DFT results

Calculations on Zn10STe9 in Cm with PBEsol yield an enthalpy of formation of -0.42 eV/atom.
With PET-OMat-S (machine-learned potential), we obtain for an As atom occupying a S lattice site (site 2 of 3) in a sheet of HfPt2S3Se3 (1 in 9) a ΔE_sub of 0.22 eV.
With r2SCAN, we obtain for Mn2Fe2CoNi11 in Pmmm an average DOS within approximately ±0.4 eV of the Fermi level of 0.518 states/eV per atom, an electron spin polarization in an energy window around E_F of -39.92 % and a max. atomic spin moment m_s of 3.488 μB.
Calculations on Sb substituting for Cu in chalcopyrite CuGaS2 in I-42d (1 in 8) with GW (G₀W₀@PBE) yield a calculated maximum bandgap in the neighbourhood of the Fermi energy of 1.512 eV and a calculated energy gap between occupied and unoccupied states of 1.512 eV. Measurements on undoped CuGaS2 (I-42d) find a band gap of 2.43 eV.
With r2SCAN, we obtain for Ni substituting for Pd (next to 12 Pd) in TiPd7 in C2/m (1 in 28) a ΔE_sub of 0.43 eV.
Calculations on a vanadium atom occupying a W lattice site in TaWMo3 in I4mm (1 in 5) with MS0 yield an average DOS within approximately ±0.4 eV of the Fermi level of 0.423 states/eV per atom.
With HSE06, we obtain for a (101) film of Ag2In (about 8 Å thick ({610} on the underlying cubic axes), with Au for the outermost In) a calculated energy gap of 0.00 eV.
With r2SCAN+rVV10, we obtain for MgNi6Ge6 in P6/mmm an average DOS within approximately ±0.4 eV of the Fermi level of 0.438 states/eV per atom.
With PBEsol, we obtain for a Mo atom occupying a Ti lattice site in TiTa2NiSi4 in Pmm2 (1 in 4) a unit-cell edge length a of 3.344 Å, a b-axis lattice constant of 7.455 Å, a cell parameter along the c axis of 4.580 Å, an average nearest-neighbor distance at the 10-coordinate dopant site of 2.687 Å and a relative change in volume per atom of 0.065 %.
Calculations on neutral Ge on the Se site (site 1 of 5) in Sn3Ge2Se10 in P-3m1 (45-atom cell) with HISS yield an average DOS within approximately ±0.4 eV of the Fermi level of 0.283 states/eV per atom.
Calculations on neutral Al on the Si site (site 2 of 3) in Co3AlSi5 in P-1 (36-atom cell, from the pure elements) with PET-OMat-S (machine-learned potential) yield a formation energy E_f of 0.10 eV.
With r2SCAN+D3(BJ), we obtain for Te substituting for I in Ba2MgS2I2 in I4/mmm (1 in 18) a calculated maximum bandgap in the neighbourhood of the Fermi energy of 2.824 eV and a calculated energy gap between occupied and unoccupied states of 0.000 eV.